{"compound": "BaCa2Br6", "space_group": "P-31m", "method": "PET-OMat-S (machine-learned potential)", "volume per atom [Å3/atom]": 38.1}
{"compound": "CsAlSe2", "space_group": "C2/c", "system": "(100) slab, 10.6 Å thick", "method": "PBEsol+D3", "remark": "doubtful: it includes the strain energy of another functional's geometry", "γ_surf [J/m^2]": 0.33}
{"compound": "ScZrIn", "space_group": "P6_3/mmc", "system": "(10-10) slab, 8.6 Å thick", "method": "HSEsol+SOC", "vacuum work function [eV]": 3.70}
{"compound": "In5P3As2", "space_group": "C2", "system": "(100) slab, 14.1 Å thick", "method": "PBEsol", "γ_surf [J/m^2]": 0.84}